First-principles data

At the DD-PBE0 on HSE06 geometries level, the magnesium-indium pair (Mg_Ga–In_Ga) in wurtzite gallium mononitride (charge 0, spin 1/2, about C1 symmetry, nucleus: Ga with 4 N at 1.91 to 1.96 Å, 1.91 Å from the atom with the most spin, the highest in isotropic coupling's size of 3 such) (remark: may not be the lowest state of this charge; the cell is far too small for this state; sensitive to the k-mesh; the isotropic part lacks core polarization) shows a gallium-69 contact hyperfine constant of -37.4 MHz and a dipolar hyperfine coupling T(⁶⁹Ga) (A∥ = A_iso + 2T) of 1.22 MHz.